{"formula": "AlH2(N(CH3)2) adsorbed at the Al/Ni-terminated (110) face of NiAl", "xc": "rev-vdW-DF2", "longest Al-H bond length within the adsorbate [Å]": 1.85}